Simulation summary

* the gas-phase dissociation Mo(NtBu)2Br2⁻ → Mo(NtBu)2Br⁻ + Br: ωB97M-V//ωB97X-D3(BJ) (remark: not checked against measurements; far from the other functionals) 0 K dissociation energy 3.61 eV
* ZnInGaO4 (R3m), vacancy on O's site, ordered model, (3 Ga + 1 Zn)-coordinated O site, charge +2, no free-carrier scattering, 1e20 defects/cm³, averaged over directions: r2SCAN + T-matrix and Boltzmann transport (remark: this method missed its lab check on dopants that give free carriers; the defect's scattering is probably a little low; the change in the bonds probably reaches beyond the atoms calculated; the real, disordered material conducts heat much less well; a lower structure may have been missed; this charge state may not be the stable one) phonon thermal conductivity k_ph at 300 K for a Casimir length of 20 nm 4.74 W m-1 K-1, phonon thermal conductivity k_ph at 300 K for a Casimir length of 100 nm 8.02 W m-1 K-1, phonon thermal conductivity k_ph at 300 K for a Casimir length of 1000 nm 13.5 W m-1 K-1
* bare Co(0001), MoO2Cl2 adsorbed on a full inhibitor layer of (dimethylamino)trimethylsilane (bound by SiMe3(NMe2) → SiC5H14N* + ½ H2; 2.0 per nm²), less one molecule per cell,, 1.47 nm² cell: rev-vdW-DF2//r2SCAN+rVV10 (remark: not checked against measurements) non-dissociative adsorption energy (negative if bound) -2.48 eV
* zircon-type hafnium orthosilicate, Hf-site Y (Y_Hf), ground-state configuration in each charge state: HSE (remark: not checked against measurements) relaxation volume of the defect with charge -1, electron chemical potential at the VBM 9.0 Å³, charge-state -1 relaxation volume, Fermi level pinned to the conduction band edge 5.1 Å³, strain derivative of the defect formation energy, dE_f/dε, for biaxial tension in the (001) plane, q = -1, E_F at the VBM -175 meV/%, formation energy change per unit tensile strain under [100] uniaxial stress, q = -1, E_F at the valence band maximum -83 meV/%
* an O vacancy with added 2 F near the interface of amorphous HfO2 on amorphous In2O3, 1.3 Å into the amorphous In2O3 from interface 1: r²SCAN (remark: one site in one model; a nearby site is lower; a lower state of another sort isn't counted; a lower structure may be missing; not checked against measurements) E_B (bound if positive) relative to 2 separate interstitial F atoms at 5.8 Å in a-In2O3, for E_F = E_VBM(a-In2O3) -0.64 eV, E_bind (>0 if bound) with respect to 2 separate F_i at 5.8 Å inside a-In2O3, E_F at the a-In2O3 mid-gap 1.23 eV, E_bind (>0 if bound) with respect to 2 separate F_i at 5.8 Å inside a-In2O3, E_F at the a-In2O3 conduction-band minimum 1.23 eV
* amorphous SiO2 with 4.1 OH per nm², C atom (in C4H12NSi; bonded to 3 H and Si; one of 2 alike) of the adsorbed product of the step O-H* + SiMe2(NMe2)2 → O-SiMe2(NMe2)* + HNMe2, coverage 0.69 per nm²: r2SCAN+rVV10 (remark: one small patch, and a learned potential made the glass; the surface is metastable, as it has a lower form; the product may have lower forms) length of the C–H bond 1.09 Å, length of the C–Si bond 1.85 Å, vertical distance above the highest heavy atom of the adsorbate-free surface 1.9 Å
* W(110) with 0.9 Cl per nm² on its terrace, etch step *WO2 + *Cl → WO2Cl(g) (the W is an adatom, and takes Cl from the terrace), 1.13 nm² cell: r2SCAN+rVV10 (remark: not checked against measurements; a higher saddle may lie on the way) barrier height 0.96 eV, reverse barrier height referenced to the adsorbed products 0.27 eV
* gas-phase dissociative ionization e⁻ + OEt → C2H5 + O⁺ + 2 e⁻, parent molecule: ethoxyl radical: B2GP-PLYP-D3(BJ)//ωB97X-D3(BJ) (remark: not checked against measurements; a structure keeps a stray imaginary mode) thermochemical reaction threshold ΔE(0 K) 17.48 eV
* Pbcn-phase HfO2 with Er substituting 6.25% of the cations, compensated by O vacancies at 1.56% of O sites, relaxed lattice parameters and positions (zero stress), one Hf30Er2O63 SQS, no configurational averaging: r2SCAN+rVV10 (remark: not checked against measurements) short lattice constant of the pseudocubic cell 4.954 Å, pseudocubic lattice parameter b_pc, with a_pc ≤ b_pc ≤ c_pc 5.201 Å, pseudocubic long-axis length 5.653 Å
* pristine ruthenium (0001) substrate, surface Ru atom (bonded to H and 9 Ru, and to N of the adsorbate; 0.1 Å above the adsorbate-free surface's top heavy atom) beside the adsorbed product of the step NH2* → NH* + H* (earlier: NH2 is adsorbed alone), θ = 0.99 nm⁻²: r2SCAN+rVV10 (remark: the product may have lower forms) length of the Ru–H bond 1.84 Å, smallest bond length d(Ru–Ru) 2.61 Å, max. Ru-Ru bond distance 2.83 Å, distance from surface Ru to the bonded N atom of the adsorbate 2.01 Å
* an O vacancy near the interface of amorphous Al2O3 on β-Ga2O3(-201), 1.1 Å into the β-Ga2O3 from interface 1: r²SCAN (remark: one site in one model; the same calculation in HSE06 missed its lab check) (+2/0) charge-state transition level above the valence-band edge of β-Ga2O3 1.44 eV
* Cu (copper) (Fm-3m), F hopping between interstitial positions, at 1 bar F2, assuming a dilute solution and no compound formation: r2SCAN+rVV10 + harmonic transition-state theory on rescaled r2SCAN geometries and vibrations (remark: not checked against measurements) base-10 logarithm of the permeability in atoms per meter per second at 100 °C 11.4, base-10 logarithm of the permeability in atoms per meter per second at 400 °C 14.5, base-10 logarithm of the permeability in atoms per meter per second at 800 °C 15.9
* Sr–Ba pair (neutral atoms, isolated), b = 0 trajectory on the lowest electronic state found, as a function of relative translational energy: scalar-relativistic MP2 (remark: not checked against measurements) minimum internuclear distance at a collision energy of 1 eV 3.386 Å, minimum internuclear distance at a collision energy of 10 eV 2.039 Å, minimum internuclear distance at a collision energy of 30 eV 1.670 Å, minimum internuclear distance at a collision energy of 100 eV 1.296 Å, minimum internuclear distance at a collision energy of 300 eV 0.981 Å, minimum internuclear distance at a collision energy of 1000 eV 0.706 Å
* in-layer Mo_int in 2H-MoS2 (free-standing monolayer, ε_xx = ε_yy = −2%): HSE (remark: the same atoms are lower as another defect; such values missed their lab check) (+1/0) CTL above the VBM 0.27 eV, (+1/0) CTL below the CBM 2.23 eV, CTL (+1/0) w.r.t. vacuum -6.02 eV, (0/−1) CTL above the VBM 2.29 eV, (0/−1) CTL below the CBM 0.21 eV, CTL (0/-1) w.r.t. vacuum -4.00 eV
* freestanding (001)-oriented rutile TiO2 (P42/mnm) film 10 cation layers thick, double-sided adsorption, 12 H2O per side per (2×2) cell of 84 Å²: r2SCAN+rVV10 (remark: not checked against measurements; some molecules are loosely bound and turn easily; sensitive to the arrangement of H) mean Bader charge of H2O bound to no cations (at the face with the lower vacuum level) 0.01 e, mean bond length of H2O with 1 nearest-neighbour cation at the face of lower vacuum energy 2.20 Å, average H2O Bader charge on the termination with the lower vacuum level (species bound to 1 cation) 0.01 e
* reaction H2* + Cl* → HCl* + H* on Al-terminated γ-TiAl(110): RPBE//rev-vdW-DF2 (remark: not checked against measurements) surface reaction energy ΔE, each adsorbate in its own cell 0.60 eV
* Mg/Ti co-substituted wurtzite AlN with cation-site fractions of 25% Mg and 25% Ti, stress-free, one Al24Mg12Ti12N48 SQS, homogeneous ferroelectric reversal along the path through the layered-hexagonal nonpolar reference: r2SCAN+rVV10 (remark: not checked against measurements) reaction energy of polarization switching, E_final − E_initial, without dopant rearrangement 9.8 meV per formula unit, P_sp (half the switching charge along c) 115.0 μC/cm²
* gas-phase dissociative ionization e⁻ + allyl → C2H3 + CH2⁺ + 2 e⁻, parent molecule: allyl radical: r2SCAN-D4//ωB97X-D3(BJ) (remark: not checked against measurements) thermochemical reaction threshold ΔE(0 K) 15.75 eV
* an isolated pair of neutral Zn and Ag atoms, lowest electronic state found, relative to the separate atoms: scalar-relativistic MP2 (remark: not checked against measurements) pair interaction energy at an interatomic distance of 1.5 Å 15.55 eV, pair interaction energy at an interatomic distance of 1.6 Å 9.552 eV, pair interaction energy at an interatomic distance of 1.8 Å 3.266 eV, pair interaction energy at an interatomic distance of 2 Å 0.743 eV, pair interaction energy at an interatomic distance of 2.2 Å -0.187 eV, pair interaction energy at an interatomic distance of 2.4 Å -0.445 eV
* Cl substituting for Rh at the Σ5 (310)[001] symmetric tilt grain boundary in RhAl with the CsCl structure, one solute per 0.84 nm² of boundary area: GGA-PBEsol (remark: not checked against measurements) Rice-Wang change in work of separation per solute atom, solute left in its as-cleaved position (negative if embrittling) -3.96 eV
* In-doped rocksalt Ga0.75Sc0.25N with 8.33% of the cation sites substituted, relaxed lattice parameters and positions (zero stress), one Ga32Sc12In4N48 SQS, no configurational averaging: r2SCAN+rVV10 (remark: the same calculation in HSE06 missed its lab check) theoretical bandgap energy (counting any defect levels) 1.75 eV
* gaseous SnF2(OH)2⁻, doublet, anion of: difluorodihydroxotin: ωB97X-D3(BJ) centre-to-ligand Sn–F distance 2.042 Å, centre-to-ligand Sn–O distance 1.999 Å, fluorine–tin–fluorine angle 172 deg, smallest F–Sn–O valence angle 90 deg, ∠(F–Sn–O)_max 94 deg, oxygen–tin–oxygen angle 108 deg
* In-Ga-Zn oxide (amorphous, 1:3:6 metal atomic ratio), Zn atom (bonded to 3 O and 1 H; to 4 O without the defect; 1.85 Å from the defect) at an O vacancy holding two H (charge +2; as one H on metal and a hydroxyl; the missing O was bonded to 1 In, 1 Ga and 2 Zn; nearest metals Ga at 1.9 Å, Zn at 2.0 Å, Zn at 2.2 Å, In at 3.1 Å and Ga at 3.5 Å): LAK on r2SCAN geometries (remark: such values missed their lab check; a learned potential made the glass) ⁶⁷Zn NQCC (C_Q) -27.5 MHz
* Pb2Rh (I4/mcm), after r2SCAN structural relaxation: LAK + Boltzmann transport with a constant mean free path (remark: the same calculation in r2SCAN missed its lab check; the mean Hall coefficient's sign depends on the scattering that is assumed) ordinary Hall coefficient R_0 at 295 K in a weak field parallel to a (negative for electron-like carriers) 1.08 ×10⁻¹⁰ m³/C, ordinary weak-field Hall coefficient at 295 K with the field along the c axis (negative for electron-like carriers) -2.68 ×10⁻¹⁰ m³/C, orientation-averaged normal Hall coefficient at 295 K (low field, negative for n-type conduction) -0.177 ×10⁻¹⁰ m³/C
* the reaction OH* → H* + O* on Ir(211): RPBE//rev-vdW-DF2 activation energy from the adsorbed reactant 1.06 eV
* Si(100)-(2×1), with one H on each dimer atom, etch step (*Si)2(*SiH)SnF + HF(g) → (*Si)2SnF2 + *SiH2 (HF breaking the Sn-Si dimer bond; Sn in place of the reacting Si atom), 1.18 nm² cell: r2SCAN+rVV10 Sn-F distance at the transition state (a bond that the reaction forms) 2.21 Å, Si-H distance at the transition state (a bond that the reaction forms) 1.97 Å, scissile F–H bond length in the transition structure 1.08 Å, scissile Sn–Si bond length in the transition structure 3.21 Å, lower limit for the imaginary reaction-coordinate frequency of the activated complex 361 cm^-1
* freestanding 1T-PtSe2 monolayer with one Na adatom: r2SCAN+rVV10 (remark: depends on the cell's size; such values missed their lab check) (+1/0) CTL above the VBM 1.12 eV, (+1/0) CTL below the CBM 0.46 eV, CTL (+1/0) w.r.t. vacuum -4.83 eV, (0/−1) CTL above the VBM 1.85 eV, (0/−1) CTL below the CBM -0.28 eV, CTL (0/-1) w.r.t. vacuum -4.10 eV
* atomic F adsorbed on the clean TaC(100) surface, θ = 0.78 nm⁻²: vdW-DF2 (remark: the same calculation in r2SCAN+rVV10 missed its lab check) ΔE_ads (negative means binding) -5.41 eV, binding energy relative to ½ F2 (negative = more stable than ½ F2) -4.49 eV
* gaseous GeH3F⁻, doublet, anion of: fluorogermane: ωB97X-D3(BJ) (remark: the ion is at best metastable) shortest center-to-ligand Ge-H distance 1.568 Å, longest Ge–H distance from the central atom to a ligand 1.666 Å, Ge–F separation 1.946 Å, smallest F–Ge–H valence angle 94 deg, ∠(F–Ge–H)_max 161 deg, smallest angle between two Ge–H bonds at the same Ge atom 98 deg
* amorphous Al2O3 with 7.2 OH per nm², reaction Mo(CO)6 → Mo(CO)5* + CO at a full inhibitor layer of bis(dimethylamino)dimethylsilane (bound by SiMe2(NMe2)2 + H* → SiC4H12N* + C2H7N; 1.8 per nm²), less one molecule per cell,, 1.11 nm² cell: ωB97M-V//r2SCAN+rVV10 (remark: not checked against measurements; an unconfirmed saddle; one patch of a glass that a learned potential made; the slab has a lower form) ΔE_TS (vs. separated reactants) 0.31 eV, barrier height measured from the adsorbed state 1.15 eV
* Zn* on Mo(110): detailed balance with unit sticking on r2SCAN+rVV10//rev-vdW-DF2 (remark: the same calculation in rev-vdW-DF2 missed its lab check on binding energies) log10(k_des/s⁻¹) at 200 °C -6.1, log10(k_des/s⁻¹) at 300 °C -2.6, log10(k_des/s⁻¹) at 400 °C -0.2
* non-crystalline Ta2O5 with 4.7 surface OH groups per square nanometer, reaction [C4H9O3P]H* + Ru(EtCp)2 → [C4H9O3P]Ru(EtCp)* + EtCpH (Ru(EtCp)2 = bis(ethylcyclopentadienyl)ruthenium) at a full inhibitor layer of butylphosphonic acid (bound by BuPO3H2 + OH* → PC4H10O3* + H2O; 4.7 per nm²), less one molecule per cell,, 1.27 nm² supercell, gas pressure 10 Pa: transition-state theory on optB88-vdW//r2SCAN+rVV10 (remark: not checked against measurements; from a constrained structure, not a true saddle; one patch of a glass that a learned potential made; the reference layer relaxed to a lower form; the slab has a lower form; with estimated vibrations) Arrhenius activation energy of the surface reaction starting from the adsorbed state at 250 °C 0.92 eV, log k (base 10, k in s⁻¹) for the surface reaction from the adsorbed state at 250 °C 3.2, log10 k_r (reverse reaction, k_r in s⁻¹) at 250 °C 12.8, log10 of the reactive sticking probability at 250 °C -15.1